Calculated properties

At the DFT-LDA level, a 5-layer stack of MoS2 in AbA BcB AbA BcB CaC stacking (site order: bottom to top, uppercase = anion) (remark: not checked against measurements) shows a calculated band gap of 0.81 eV.
According to HSE06 hybrid DFT, tin-doped ZrO₂, monoclinic P21/c polymorph, 12.5% cation-site doping (zero pressure, one Zr₂₈Sn₄O₆₄ SQS) (remark: not checked against measurements) has a calculated band gap (counting any defect levels) of 5.13 eV.
According to r2SCAN+rVV10, Y/Nb co-doped tetragonal ZrO₂ (P42/nmc) with 3.12% Y and 3.12% Nb on the cation sites (zero pressure, one Zr₃₀YNbO₆₄ SQS) (remark: not checked against measurements) has a calculated band gap (counting any defect levels) of 3.89 eV.
According to HSE06 hybrid DFT, Zn₀.₆₇Mg₀.₃₃O:S (wurtzite, 4.17% of anion sites substituted) (zero pressure, one Zn₃₂Mg₁₆O₄₆S₂ SQS) (remark: this method missed its lab check) has a calculated band gap (counting any defect levels) of 3.06 eV.
According to HSE06 on r2SCAN+rVV10 geometries, B3-type GaN with B at 16.7% cation-site occupancy (zero pressure, one Ga₄₀B₈N₄₈ SQS) (remark: this method missed its lab check) has a calculated band gap (counting any defect levels) of 3.60 eV.
According to HSE06 on r2SCAN+rVV10 geometries, wz-GaN with a cation-site B concentration of 8.33% (film orientation (0001), biaxial strain +3%, one Ga₄₄B₄N₄₈ SQS, switching path: uniform, via layered hexagonal) has a calculated band gap (at the transition state) of 3.15 eV.
According to HSE06 on r2SCAN+rVV10 geometries, Mg-Ti codoped zincblende AlN with 25% and 25% of the cations replaced, respectively (zero pressure, one Al₂₄Mg₁₂Ti₁₂N₄₈ SQS) (remark: this method missed its lab check) has a calculated band gap (counting any defect levels) of 2.17 eV.
At the r2SCAN+rVV10 level, a 180° wall with an (100) wall plane in the polar o-phase (Pca2_1) of ZrO₂ (same tetragonal pattern in both domains, half-unit-cell polar-layer offset, 0% strain along a and -3% along b, both perpendicular to the polarization) (remark: not checked against measurements) shows a calculated band gap (of a single domain, on the supercell's k-mesh) of 4.33 eV, a calculated band gap (with the walls, on the supercell's k-mesh) of 4.33 eV, a valence band edge relative to a single domain's of 0.04 eV and a conduction band edge relative to a single domain's of 0.04 eV.